binary-encounter-Bethe (BEB) theory on G0W0 levels//ωB97X-D3(BJ) gives gaseous Te(OH)(OEt) (name: ethoxo(hydroxo)tellurium) (remark: not checked against measurements) an electron-impact total ionization cross section (TICS) at 70 eV of 14.7 Å², an electron-impact total ionization cross section (TICS) at 100 eV of 14.3 Å², an electron-impact total ionization cross section (TICS) at 200 eV of 11.4 Å², an electron-impact total ionization cross section (TICS) at 500 eV of 6.68 Å² and an electron-impact total ionization cross section (TICS) at 1000 eV of 4.05 Å².
RPBE//rev-vdW-DF2 gives the reaction Ir(CH2CHCHCH2)(Cp)* + O* → Ir(CH2CHCHCH2)* + cyclo[CH(O)CHCHCHCH]* on Ir(211) (remark: the path may rise further; a lower minimum lies just before the saddle; only an estimate, as no saddle converged) an activation barrier from reactants adsorbed at infinite separation of 2.29 eV.
DFT (r2SCAN) gives a Ga atom (with a share of the trapped electrons; neighbours O at 1.95, 1.97 and 1.98 Å; nearest metal Ga at 2.47 Å; 2.58 Å from the defect) at interstitial H (charge -1; as a hydroxyl; nearest metals Ga at 2.4 Å, Ga at 2.4 Å, Ga at 2.6 Å, Ga at 2.6 Å and Ga at 2.6 Å) in a-Ga2O3 (remark: not checked against measurements; a learned potential made the glass; metals trap two of the electrons; includes a lasting rearrangement of the glass; without the cell's charged background, about 0.2 eV higher per unit of positive charge; with the core hole its sign may differ) an initial-state Ga 1s core-level shift (CLS) from the mean Ga binding energy in the defect-free film of -0.01 eV and an initial-state chemical shift of the Ga 1s XPS binding energy from the same atom's defect-free value of -0.17 eV.
r2SCAN+rVV10 predicts that a gain peak (mostly the bend of NH bonded to two Si) in the infrared difference spectrum (after less before, reacting groups only, field normal to the surface, 20 cm-1 line width) of the step N-H* + HfCl4 → N-HfCl3* + HCl on β-Si3N4(10-10) with NH2 and NH coverages of 4.5 and 4.5 nm⁻² (1.3 nm² per periodic cell) (remark: not checked against measurements; the product may have lower forms) has a per-cell gain in infrared absorption intensity, given as that of one equally tall line of 1.4 km/mol.
DFT (r2SCAN) gives a substitutional lithium impurity at the zirconium site in ordered Hf0.5Zr0.5O2 [Cmmm] a QTAIM charge of the Li atom with the defect in the +2 charge state of 0.90 e, a QTAIM charge of the Li atom with the defect in the +1 charge state of 0.90 e and a QTAIM charge of the Li atom with the defect in the -3 charge state of 0.92 e.
hybrid DFT (HSE06) gives N on C's site next to Si on C's site in 4H-SiC [P63mc] (4H polytype, charge 0, spin 1/2, on the hexagonal site of C and the quasi-cubic site of C, about Cs symmetry, nucleus: C with 4 Si at 1.88 to 1.89 Å, 5.26 Å from the atom with the most spin) (remark: this charge is never the stable one) an isotropic HFCC for ¹³C of 18.4 MHz, a dipolar part of the ¹³C hyperfine interaction, (A∥ − A_iso)/2 of 0.16 MHz, a N↑ − N↓ in the atom's Voronoi cell of 0.004 electrons and a spin-up minus spin-down s occupation in the atom's PAW sphere of 0.002 electrons.
harmonic transition-state theory on RPBE//rev-vdW-DF2 predicts that the reaction Al(N(CH3)2)(Me-amd)* → Al(Me-amd)* + N(CH3)2* on Al/Cu-terminated η2-CuAl(001) (axes b < c < a) (Me-amd: N,N'-dimethylacetamidinate) (remark: the barrier may be too low, as DFT didn't follow the whole path) has a decadic logarithm of the forward rate coefficient in s⁻¹ at 200 °C of -2.6, a decadic logarithm of the forward rate coefficient in s⁻¹ at 300 °C of 0.3, a decadic logarithm of the forward rate coefficient in s⁻¹ at 400 °C of 2.3 and a log10(k_rev/s⁻¹) at 300 °C, per site at unit coverages of 7.0.
HSE06 ΔSCF on r2SCAN+rVV10 geometries gives a C atom (in a molecule with no bond to the surface; bonded to 3 H and C; one of 6 alike) of intact adsorbed Mo(NtBu)2(NMe2)2 on α-cristobalite SiO2(101) with 2.4 OSiMe3 and 2.4 OH per nm² (coverage 0.61 per nm²) (remark: its lab check passed, but had no case like this; one of several forms of this termination) a BE(C 1s) relative to E_vac of the surface prior to adsorption (single-line experimental calibration) of 289.32 eV.
rev-vdW-DF2 predicts that substitutional As on the Ta site 3.7 Å below the N-terminated ε-TaN(10-11) surface (remark: this method missed its lab check on pure metals; metastable, as a structure with a displaced host atom lies lower) has a substitutional incorporation energy (As source: gaseous AsH3 minus 3/2 H2, Ta sink: crystalline Ta) of 4.96 eV.
TASK on r2SCAN geometries gives InGaZnO4 (R3m) containing 3.1×10²¹ cm⁻³ of Pb_Ga defects (25% of Ga sites) (Ga/Zn layer-ordered crystal, periodic neutral dopants, pristine r2SCAN cell, no SOC) (remark: not checked against measurements; its carriers are neither clearly free nor bound; the conduction band edge is ill-defined) a doping-induced shift of the lowest sublevel of the split conduction band edge (majority spin) of -1.625 eV, a spectral weight of the lowest sublevel of the split conduction band edge (majority spin) of 60 %, a doping-induced shift of the second-lowest sublevel of the split conduction band edge (majority spin) of 1.141 eV and a spectral weight of the second-lowest level into which the conduction band edge splits, majority spin of 38 %.
DFT (LDA) predicts that polar orthorhombic (Pca21) HfO2 with Y on 6.25% of the cation sites and Nb on 6.25% of the cation sites (clamped to the polar phase's (001) plane at -2% biaxial strain, in its own lowest orientation, one quasi-random Hf28Y2Nb2O64 cell) (remark: not checked against measurements) has a pseudocubic lattice parameter, shortest axis of 4.889 Å, a second-longest pseudocubic lattice parameter of 5.085 Å and a long-axis lattice parameter of the pseudocubic cell of 5.207 Å.
DFT (r2SCAN) predicts that the C interstitial near the SiO2/4H-SiC(11-20) interface (4H-SiC side of interface 2, 0.7 Å deep, C_1Si_3 in the +2 state, C_1Si_3 in the -2 state) (remark: one site in one model; a metastable level in HSE06; includes a wider rearrangement of the stack; the defect moves or rebonds away from this site; not converged with the cell's size; the same calculation in HSE06 missed its lab check) has a 0/-1 CTL referenced to the 4H-SiC VBM of 2.25 eV and a -1/-2 CTL referenced to the 4H-SiC VBM of 1.68 eV.
r2SCAN+rVV10//rev-vdW-DF2 predicts that the reaction Ni(CH2CHCH2)2* → Ni(CH2CHCH2)(CH2CHCH)* + H* on Al/Ni-terminated NiAl(110) precovered with 22.4 Ni per nm² (0.94 nm² cell) (remark: the same calculation in rev-vdW-DF2 missed its lab check on clean surfaces' barriers; the surface itself rearranges; may include the slab's own magnetism; the layer rearranges into a higher form than its reference, and a lower one may exist; an adsorbed state may be short-lived) has an activation barrier relative to the adsorbed reactant of 0.99 eV.
BEEF-vdW on rev-vdW-DF2 geometries gives an ordered monolayer of the carboxylic acid C13H10O2 (R-COOH → RCOO* + ½ H2, R = biphenyl-4-yl) on bare (111)-oriented nickel surface (Γ = 3.21 molecules nm⁻², 1/cell) (remark: not checked against measurements) an energy change per molecule on reaction of the gas with the uncoated surface (negative if energy is released) of -1.07 eV and a bare-substrate work function of 5.27 eV.
HSE06 on r2SCAN geometries predicts that an In atom (bonded to 5 O; 3.14 Å from the defect) at an O vacancy with one H 2.1 Å away (charge -1; as H on metal; the missing O was bonded to 2 Ga and 1 Zn; the metals nearest to the vacant site are Ga at 1.4 Å, Ga at 1.4 Å, Zn at 1.9 Å, Ga at 3.8 Å and In at 3.8 Å) in InGaZnO4 (amorphous, low density, 5.24 g/cm³) (remark: such values missed their lab check, which had only other elements; a learned potential made the glass; metals trap two of the electrons, and in HSE06 such forms are almost never as stable as charge +1) has a C_Q(¹¹⁵In) of 179 MHz.
LAK on r2SCAN geometries predicts that an In atom (bonded to 6 O at 2.07 to 2.33 Å) in amorphous phase of In-Ga-Zn-O with 1:4:1 cation stoichiometry (defect-free quenched configuration #7) (remark: such values missed their lab check, which had only other elements; a learned potential made the glass) has a C_Q(¹¹⁵In) of 107 MHz.
hybrid DFT (HSE06) predicts that the hydrogen-scandium pair (H_i–Sc_Zr) in monoclinic ZrO2 (most favourable atomic arrangement for each defect charge) (remark: not checked against measurements) has a lowest principal value of the force dipole tensor at defect charge q = 0 (positive when it dilates the crystal) of -2.8 eV, a median of the three elastic dipole tensor eigenvalues for the defect with charge 0 (positive when the crystal tends to expand) of -0.8 eV and a highest principal component of the elastic dipole tensor, P_max (charge state 0, positive for expansion of the host) of 2.7 eV.
HSE06 on r2SCAN geometries gives an H on metal at interstitial H (charge -1) in amorphous In-Ga mixed oxide with a molar In-to-Ga ratio of 1:2 (remark: such values missed their lab check, which had only other elements; a learned potential made the glass; some sites include a lasting rearrangement of the glass; most sites probably have a lower form) a mean ²H abs(C_Q), 6 sites bonded to 2 In of 0.062 MHz, a mean magnitude of the nuclear quadrupole coupling constant C_Q of ²H over the 3 sites bonded to 2 In and 1 Ga of 0.044 MHz and a mean magnitude of the nuclear quadrupole coupling constant C_Q of ²H over the 10 sites bonded to 1 In and 1 Ga of 0.061 MHz.
DFT (r2SCAN) gives vacancy-assisted tantalum migration in Hf [P63/mmc] (occupying the Hf lattice site, associated with a missing Hf atom) a magnetic moment of the tantalum atom in the minimum-energy configuration of 0 μB, a relaxation volume in the lowest-energy state of -12.9 Å³ and a nearest tantalum-hafnium separation in the lowest-energy state of 3.07 Å.
HSE06 at r2SCAN's lattice predicts that the nitrogen-iron pair (N_i–Fe_Ga) in wurtzite GaN (charge state 0, Cs symmetry) has a N–N bond length at the defect of 1.310 Å.
dielectric-dependent range-separated hybrid r2SCAN predicts that tin substituting for tungsten next to one hydrogen adatom in free-standing monolayer 2H-WS2 (remark: the same atoms are lower as another defect; such values missed their lab check) has a transition level ε(0/+) measured from the VBM of 0.67 eV, a transition level ε(0/+) measured down from the CBM of 2.26 eV, a (+1/0) charge transition level relative to the vacuum level of -5.77 eV, a transition level ε(-/0) measured from the VBM of 1.51 eV, a transition level ε(-/0) measured down from the CBM of 1.42 eV and a (0/-1) charge transition level relative to the vacuum level of -4.92 eV.
r2SCAN with semicore states predicts that a Ga atom (bonded to 4 O at 1.82 to 1.88 Å) in amorphous phase of In-Ga-Zn-O with 1:2:1 cation stoichiometry (defect-free quenched configuration #6) (remark: such values missed their lab check; a learned potential made the glass) has a ⁷¹Ga NMR quadrupolar coupling parameter C_Q of 15.4 MHz.
DFT (r2SCAN) predicts that Si on Ga's site with added H near the interface of Al2SiO5 on GaN(0001) (interface 1 (Al2SiO5 on Ga-polar GaN(0001)), 3.5 Å into the GaN) (remark: one site in one model; the passivant doesn't stay bonded at the defect; not checked against measurements) has a H dissociation energy to an interstitial site 5.1 Å into GaN, E_F at E_V of GaN (positive if bound) of -0.17 eV and a H trapping energy relative to the H interstitial 5.1 Å into GaN (positive = bound), E_F at the gap center of GaN of -0.17 eV.
rev-vdW-DF2 predicts that the sublimation 1/2 Fe2(ptac)4(OEt)2(s) → FeC18F6H25O5(g) (molecular solid, space group: P-1, formula units per primitive cell: 1) (remark: this method missed its lab check on differences between like compounds; this functional's sublimation energies depend on the pseudopotentials) has a sublimation energy excluding zero-point and thermal contributions of 157.1 kJ mol⁻¹ and a Δ_subH at 298 K (approximated by static Δ_subE − 2RT) of 152.2 kJ mol⁻¹.
rev-vdW-DF2 gives Ir(CH2CHCH2)(CH2CCH2) adsorbed on Si-terminated IrSi(011) (axes b < a < c) carrying 15.3 preadsorbed Si per nm² (slab cell with a surface area of 1.57 nm²) (remark: this method missed its lab check on clean surfaces; the surface itself rearranges; the layer is metastable; it binds differently on the clean surface) a change in adsorption energy relative to the clean surface (positive = weaker binding) of -0.59 eV.
ωB97M-V/C-PCM//B3LYP-D4 gives hydrolytic cleavage of the niobium–oxygen bond of the Nb2O5 model compound NbO(OH)2-ONbO(OH)2 by H3O⁺ in aqueous acid (reactants plus 3 explicit H2O, etchant conc. 1 M, hydrolysis route) (remark: this method missed its lab check; the metal has fewer neighbors than in many solids, so may react far more easily than its film; the metal may hold too few waters; ωB97M-V's barriers on metals are below measured ones; forms with a further bridge, which can be much lower, were left out) a free energy of activation ΔG_act (25 °C, max. rise from reactants or any prior minimum) of 32.3 kJ mol⁻¹ and a log10(k_Eyring/s⁻¹) per bond at 25 °C with 1 mol/L etchant of 7.1.
hybrid DFT (HSE06) gives the vacancy-silicon pair (V_Ga–Si_Ga) in zinc-blende GaP [F-43m] (charge -1, spin 1/2, about C1 symmetry, nucleus: P with 3 Ga at 2.31 to 2.33 Å, 3.63 Å from the atom with the most spin) (remark: rough, as it's sensitive to the k-mesh; the isotropic part lacks core polarization) a ³¹P HFC A_xx (principal value of smallest magnitude) of 33.3 MHz, an intermediate-magnitude principal value of the ³¹P hyperfine tensor of 34.0 MHz and a ³¹P HFC A_zz (principal value of largest magnitude) of 52.1 MHz.
hybrid DFT (HSE06) gives Zr on Al's site next to interstitial H in alpha-Al2O3 [R-3c] (in its lowest form at each charge) (remark: the supercell may bias an open shell's anisotropy; not checked against measurements) a strain derivative of the defect formation energy, dE_f/dε, for biaxial tension in the (001) plane, q = -1, E_F at the VBM of -594 meV/%, a rate of change of the formation energy with uniaxial-stress tensile strain along [100], q = -1, Fermi energy at the valence band edge, lowest value over orientations of -214 meV/% and a max. dE_f/dε over orientations (uniaxial stress ∥ [100], tensile ε > 0, q = -1, E_F = E_VBM) of -201 meV/%.
harmonic transition-state theory on RPBE//rev-vdW-DF2 predicts that the reaction MoH2Cp2* → MoH2(Cp)* + (Cp)* on Si-terminated tetragonal MoSi2(112) precovered with 3.0 (Cp) per nm² (slab cell with a surface area of 1.65 nm²) (remark: the saddle has no imaginary mode on a rigid slab; the search may have missed a lower arrangement of the layer; a lower path may have been missed; DFT didn't follow the whole path; may be too fast, as any rise to the separated fragments isn't counted) has a log10 of the reactive sticking coefficient at 300 °C, neglecting site blocking by the layer of -30.9.
rev-vdW-DF2 gives the band of the bend of SiH bonded to Ge and two Si (2 modes per cell) at the reacting site after the step SiHCl3(g) → SiCl3* + H* (at the two atoms of one dimer (bare Si and bare Ge)) on bare Si(001)-2×1 (2.4 nm² per periodic cell) (remark: not checked against measurements; the product may have lower forms) a surface-normal component of the infrared intensity per cell of 0.2 km/mol.
LC-ωPBE-D3(BJ)/SMD//B3LYP-D4 predicts that Si–N bond rupture upon H3PO4 attack on the silicon nitride model compound Si(NHSiH3)2(NH2)-NH2 in aqueous media (with 3 extra explicit water molecules and 1 M etchant, via an associative route) (remark: this method missed its lab check; rough, as its top isn't a saddle; ωB97M-V's Si-N barriers are far below those from measured etch rates) has a free energy of activation ΔG_act (25 °C, max. rise from reactants or any prior minimum) of 19.6 kJ mol⁻¹ and a log10(k_Eyring/s⁻¹) per bond at 25 °C with 1 mol/L etchant of 9.4.
r2SCAN+rVV10 gives polar orthorhombic (Pca21) Hf0.5Zr0.5O2 with Se on 1.56% of the anion sites (stress-free, one quasi-random Hf16Zr16O63Se cell, uniform polarization reversal with the polar and spacer layers swapping roles) (remark: another path to the same state is lower) a V‡ per cation site of 35.85 Å³ and a theoretical electronic band gap (at the transition state) of 3.89 eV.